Simulation summary

| Compound | System | Method | Remark | Result |
|---|---|---|---|---|
| gas-phase reaction SiH3(NCO) → SiH2 + HNCO | - | transition-state theory on ωB97M(2)//PBE0-D3(BJ) | not checked against measurements | log10 of the HPL rate constant k∞ in s⁻¹ at 200 °C -23.9; log10 of the HPL rate constant k∞ in s⁻¹ at 300 °C -17.3; log10 of the HPL rate constant k∞ in s⁻¹ at 400 °C -12.6 |
| CO2 on TiN(111) with the next N layer replaced by a full layer of O | undissociated, 1.08 molecules/nm² | r2SCAN+rVV10 | an idealized termination | total Bader charge summed over the adsorbate atoms, net of nuclear charge -0.01 e; adsorbate-induced work-function shift, Δφ -0.01 eV |
| OH-covered amorphous SiO2 (4.1 nm⁻²) | etch step (*O)Si(OH)3 + H2O(g) → *OH + Si(OH)4(g) (H2O breaking the last Si-O back bond, with a neighbouring group of the surface as the proton's relay; once the site has reacted with 1 H2O), initial first coordination shell of one Si: four O neighbors at 1.61, 1.62, 1.63, 1.64 Å, in-plane cell area 1.45 nm² | r2SCAN+rVV10 | one patch of a glass that a learned potential made; one site of one small amorphous model; the surface is metastable, as it has a lower form | difference in zero-point energy between the transition state and the adsorbed state (TS minus adsorbed) -0.08 eV; zero-point energy correction to the transition-state energy, relative to the separated reactants 0.03 eV; zero-point correction to the adsorption energy before reaction 0.11 eV; difference in zero-point vibrational energy between the separated products and the separated reactants 0.00 eV |
| unimolecular decomposition of CHBr3(g) to CBr3(g) and H(g) | - | B2GP-PLYP-D3(BJ)//ωB97X-D3(BJ) | not checked against measurements | bond dissociation energy (BDE) at 0 K 3.88 eV |